We ran GGA-PBEsol on a sheet of ZnGeCl6 (on the lattice of CdGeCl6) and found that its ⟨d_NN⟩ is 2.348 Å, its distance between the outermost atomic planes is 2.659 Å and its ⟨d⟩ from the Zn site to its 6 NNs is 2.492 Å.